Computed values

- TaNbO4Cl2 (space group P21/m, no. 11): r2SCAN+rVV10 net magnetization 0.0 μ_B/atom
- TlAlTi2O6 (space group Cm, no. 8): r2SCAN+rVV10 net magnetization 0.0 μ_B/atom